First-principles data

| formula | space group | case | functional | calculated band gap [eV] |
|---|---|---|---|---|
| scandium bismuth sulfide (Sc2BiS) | C2/m | - | HSE06 | 0.00 |
| ordered Sr2.5Ca0.5Zn2 | P4/mmm | - | HSE06 | 0.00 |
| copper silicide (Cu8Si) | I4/mmm | (100)-oriented surface, thickness t = 3.8 Å | r2SCAN | 0.00 |
| Sc3Pt2Al | Immm | (100) surface, 5.3 Å film | HSE06 | 0.00 |
| Sc2Se2Te | Immm | - | HSEsol | 1.41 |
| tantalum molybdenum nitride (Ta2MoN3) | Pmc21 | - | HISS | 0.00 |
| potassium zirconium fluoride (K2ZrF6) | C2/c | (010)-oriented surface, thickness t = 11.4 Å | LDA | 5.67 |
| Pt5Au4 | I4/mmm | (100) surface, 8.5 Å film | LDA | 0.00 |